First-principles data

formula & symmetry & system & method & result & measured \\
\hline
Eu$_3$Sm$_2$Sb$_3$ & P6$_3$/mcm, no. 193 & - & PBE+U & unit cell dimension a 9.380 Å; unit-cell edge length c 6.827 Å & - \\
rhombohedral Al4C3 & R-3m & -1.5% biaxial strain in the (0001) plane & PBEsol & unit cell dimension a 3.289 Å; unit-cell edge length c 25.10 Å; density ρ 3.051 g/cc; ⟨d$_{NN}$⟩ 1.955 Å; min. C–1NN distance 1.920 Å; distance from C to its farthest first-shell neighbor 2.184 Å & unstrained Al4C3 (9R, R-3m): a = 3.33, c = 24.89 Å (X-ray diffraction); unstrained Al4C3 (R-3m): density 2.99 g/cm³ (theoretical density) \\